{"formula": "bixbyite diindium trioxide", "sg": "Ia3̄, No. 206", "case": "Os_In, charge +3, spin 1, on the In site with 6 O at a mean 2.19 Å, about C2 symmetry, nucleus: In with 6 O at 2.10 to 2.38 Å, 3.92 Å from the atom with the most spin, mean of 2 alike", "xc": "HSE06 hybrid DFT", "remark": "the isotropic part lacks core polarization", "principal ¹¹⁵In hyperfine coupling constant of smallest magnitude [MHz]": 5.80, "indium-115 hyperfine tensor eigenvalue with the second-largest absolute value [MHz]": 6.00, "principal ¹¹⁵In hyperfine coupling constant of largest magnitude [MHz]": 7.14}
{"formula": "alpha-quartz silicon(IV) oxide", "sg": "P3₂21, No. 154", "case": "Al_Si-Kᵢ pair, charge +1, spin 1/2, about C1 symmetry, nucleus: O with 2 Si at 1.61 to 1.62 Å, 2.56 Å from the atom with the most spin", "xc": "DD-PBE0 on HSE06 geometries", "remark": "HSE06, which gave the structure, may spread the hole too far", "isotropic hyperfine interaction with the oxygen-17 nucleus [MHz]": -13.2, "anisotropic ¹⁷O hyperfine coupling constant b (A∥ = a + 2b) [MHz]": -7.41, "oxygen-17 quadrupole coupling constant (QCC) [MHz]": -5.30, "atomic spin population (Voronoi partitioning) [electrons]": 0.038}
{"formula": "Cu", "sg": "Fm-3m", "case": "cleavage through a sheet of Sc on Cu sites in the (100) plane, 3.92 Sc per nm² or 1 per 4 primitive cells of the plane, neutral cell, cut between atomic planes 1.79 Å apart", "xc": "r2SCAN meta-GGA", "energy per unit area to pull the two halves far apart without relaxation [J m-2]": 3.430}
{"formula": "gas-phase abstraction by OH from Ir(EtCp)(CO)2, giving Ir(cyclo[C(CH₂CH₂)CHCHCHCH])(CO)₂ and H₂O", "xc": "PBE0-D3(BJ)//ωB97X-D3(BJ)", "remark": "the same calculation in ωB97M-V missed its lab check on activation energies", "ΔH‡ (298 K, doublet path, vs. separated reactants) [kJ/mol]": -23.0}
{"formula": "CuAl₂ (copper dialuminide)", "sg": "I4/mcm, No. 140", "case": "isolated 0.8 nm thick (100) slab, 8 atomic layers, both faces Al-terminated and cut 1.09 Å above the next Al layer, with 3.5 H atoms/nm² adsorbed in an ordered layer on the top face, 300 K, current along [010]", "xc": "r2SCAN meta-GGA", "remark": "not checked against measurements", "ballistic Landauer conductance per unit width at μ − EF = -0.2 eV [G₀/nm]": 7.01, "ballistic Landauer conductance per unit width at μ − EF = -0.1 eV [G₀/nm]": 7.10, "ballistic Landauer conductance per unit width at μ − EF = +0.1 eV [G₀/nm]": 7.07, "ballistic Landauer conductance per unit width at μ − EF = +0.2 eV [G₀/nm]": 7.12}
{"formula": "interfacial diffusion of P at the Rh(111)/α-quartz SiO₂(0001) coincidence interface with O termination", "case": "matched at 13:4 surface cells, rotated by 13.9°, SiO2 strained by -1.5% and -1.5%", "xc": "DFT (PBEsol)", "remark": "the same calculation in r2SCAN missed its lab check; an idealized interface; metastable, as the host can rebuild around the defect", "sum of migration energy along [1̄01] and any defect formation energy [eV]": 1.83, "sum of migration energy along [12̄1] and any defect formation energy [eV]": 1.83, "activation energy in the easiest direction minus the bulk value [eV]": -0.70, "ΔQ + E_seg for the direction of lowest activation energy, with ΔQ = Qgb − Q_bulk [eV]": -2.11}
{"formula": "gas-phase reaction HfCl4 + SiH(OSiH3)3 → Hf(Si(OSiH3)3)Cl3 + HCl", "case": "second reactant: a molecular model of a hydride; surface modeled: silica", "xc": "ωB97M-V//ωB97X-D3(BJ)", "remark": "not checked against measurements; the new group bends back onto the metal, which a surface may not allow", "free enthalpy of reaction ΔrG at 300 °C and 1 bar [kJ/mol]": 207.6, "free enthalpy of reaction ΔrG at 400 °C and 1 bar [kJ/mol]": 209.1}
{"formula": "Co(CH₂CHCH₂)(CO)₃* + H* → Co(CO)₃* + CH₃CHCH₂* on Co/Si-terminated CoSi(100) with 15.4 H/nm² precoverage", "case": "1.56 nm² cell", "xc": "r²SCAN+rVV10//rev-vdW-DF2", "remark": "the same calculation in rev-vdW-DF2 missed its lab check on clean surfaces' barriers; the clean surface's value is doubtful; the barrier may be too low, as DFT didn't follow the whole path; only an estimate, as no saddle converged; the slab's lower magnetic state isn't used; the clean surface's cell may differ in width; further bonds break past the saddle; it binds differently on the clean surface", "transition-state energy relative to that on the clean surface, both referenced to the gas phase [eV]": 1.71}